First-principles data

monoclinic Ga2AlAs3(0 1 0) surface (space group Cc, monoclinic), 10.4 Å thick film | HISS+SOC | computed energy gap 2.1 eV